DFT results

Compound	Symmetry	Case	Functional	Remark	Result	measured
Cl6Cs2PbSn	No. 123	+2% biaxial strain in the (001) plane	PBEsol	-	cell volume per atom 35.7 Å³ per atom	-
trigermanium tetranitride	No. 220	-	r2SCAN	doubtful: it includes the strain energy of another functional's geometry	formation energy per atom -0.11 eV/atom	Ge3N4 (phase not stated): formation enthalpy = -68.2 kJ/mol, or -0.101 eV/atom (298 K)
CoGeMn3O7	No. 173	-	PBE+U	-	maximum site-projected spin moment 4.480 Bohr magnetons	-
beta-disodium disulfide	-	-	HSE06@PBE	-	calculated band gap 2.30 eV	-